Sc4CoNi3 (P4/mmm), Fe substituting for Ni (site 2 of 2), 1 in 12; r²SCAN (remark: doubtful); substitution energy 1.1 eV
ReAgF6 (R-3), Mn(Re) center, 1 in 4; r²SCAN; substitution energy -1.4 eV
ZrRuSb (F-43m), Si(Sb) center, 1 in 8; SG4; substitution energy 0.8 eV
VAl2 (Fddd), Ge substituting for Al (next to 8 Al and 4 V), 1 in 32; r²SCAN; substitution energy 0.5 eV
Sr2CdAsSb (Cmc21), Se substituting for Sb, 1 in 6; GGA-PBEsol (remark: doubtful); substitution energy -0.8 eV
ScSe2, Zr(Sc) center in a sheet, 1 in 12; SevenNet-l3i5 (machine-learned potential); substitution energy 0.3 eV
RuAg2Zn5 (C2/m), Cu(Zn) center (next to 4 Ru and 8 Zn), 1 in 20; vdW-DF-cx (remark: doubtful: it includes the strain energy of another functional's geometry); substitution energy 0.1 eV
Tl2SnTe5 (Fmmm), Bi(Te) center (4-fold site), 1 in 20; LDA (remark: doubtful: it includes the strain energy of another functional's geometry); substitution energy 0.0 eV
In5Ga2P5As2 (Cm), Sn(Ga) center (next to 4 P), 1 in 6; vdW-DF (remark: doubtful: it includes the strain energy of another functional's geometry); substitution energy 0.7 eV
Co2Al5 (P63/mmc), Ir(Co) center (12-fold site), 1 in 8; r²SCAN; substitution energy -1.4 eV
ordered PtNiGe0.5Si0.5 (P4mm), Pd(Ni) center, 1 in 8; r²SCAN; substitution energy 0.2 eV
Ta2RuSi2 (C2/m), As(Si) center, 1 in 12; rev-vdW-DF2 (remark: doubtful: it includes the strain energy of another functional's geometry); substitution energy 1.2 eV
RuN2 (ruthenium dinitride) (Pnnm), Zn(Ru) center, 1 in 8; AM05 (remark: doubtful: it includes the strain energy of another functional's geometry); substitution energy 0.5 eV
Hf4C2SbTe (P-6m2), Mo(Sb) center, 1 in 4; GGA-PBEsol; substitution energy 2.7 eV
FeSi2 (iron disilicide) (P4/mmm), Ga(Si) center, 1 in 16; HSE; substitution energy -0.2 eV
ScZn2 (P63/mmc), Cd(Zn) center (6-fold site), 1 in 24; HSE; substitution energy 0.3 eV